First-principles data

* Si substituting for Al at the Σ11 (113)[1-10] symmetric tilt grain boundary in L12 Al3Sc, substituting for Al 2.6 Å from the boundary plane, one solute atom per 1.11 nm²: r2SCAN (remark: not checked against measurements) segregation energy from a substitutional site in bulk Al3Sc (negative if bound) -0.19 eV